Computed values

Sr8Fe2Ru2O13 in C2/m was studied in r2SCAN+U, where its mean Bader charge (Sr) equals 1.56 e, its mean Bader charge (Fe) equals 1.75 e, its mean Bader charge (Ru) equals 0.86 e and its mean Bader charge (O) equals -1.36 e.